DFT results

formula & symmetry & theory & surface formation energy [J/m2] \\
\hline
(310) Al3Cu2Ba surface & Cmcm & r2SCAN+rVV10 & 1.2 \\
(001) Al4W11 surface & P-1 & DFT (r2SCAN) & 2.9 \\